First-principles data

[HSE (25% exact exchange in Si, 33% in Ge) defect energies with mass action] Si grown at 1100 °C and doped with B to 10^20.07 cm⁻³: log10 of the holes per cm³ = 20.07, supersaturation = 0.306 eV
[DFT (LDA)] CdP2O6 in I-4: energy of formation = -2.2 eV per atom
[HSE06 multiphonon capture (equal parabolas, linear coupling) plus radiative capture] Ca in Ga30In6N36: log10 of the hole capture coefficient = -5.19 cm³/s
[VASP (PBEsol)] Σ11(113) boundary in aluminum decorated with two atoms of cobalt: boundary energy = -0.148 J/m², segregation energy = -0.380 eV per solute, boundary expansion = 0.475 Å
[r²SCAN+rVV10] YBiO2Br2 in P21/m, #11: depth of the self-trapped hole's level = 1.47 eV, hole self-trapping energy = 0.23 eV
[DFT-r2SCAN] LaCu2 in P6/mmm, (10-11) surface: surface energy = 1.0 J/m²
[DFT-HSE06] BaInGeH in R-3m, #166: computed band gap = 0.0 eV
[DFT-PBE] Ca2AuN in Cmcm, #63, (001)-oriented surface: surface energy = 0.6 J/m²
[r²SCAN+rVV10] CaCdN in P4/nmm, #129 (remark: the magnetic order is undecided): largest atomic moment = 0.10 μB, magnetisation = 0.02 T, size of the spin polarisation at Fermi level = 12 %, lead of parallel spins over the best other order = 1 meV per magnetic atom
[DFT-r2SCAN] KNaO in P4/nmm, #129: volume = 16 Å³ per atom
[DFT-r2SCAN] half-Heusler CaAuBi, (100)-oriented surface: surface energy = 0.7 J/m²
[r²SCAN+rVV10] PbHfF8 in Cmmm, #65: energy of formation = -3.0 eV per atom
[VASP (PBE)] cation-first InAs-on-GaInPAs heterojunction at a strain of +1.5% (remark: positive if it keeps its carrier in the second material): valence band offset = -0.239 eV, conduction band offset = -0.372 eV
[DFT-r2SCAN] Rh3In4Ge3 in R-3m, #166: density = 8.70 g/cm³, energy above competing phases = 21 meV/atom, cohesive energy = 4.14 eV/atom, states at Fermi level = 0.31 per eV per atom
[r²SCAN+rVV10, against HSE06's band edges] RbPbBr3 in Cmcm, #63, substitutional Se on the Br site (Se_Br): defect's deepest level, from the nearer band edge = 1.47 eV, defect's acceptor level, above the valence-band top = 1.47 eV
[DFT-r2SCAN] Y2Os2Al in C2/c, #15: volume = 21 Å³ per atom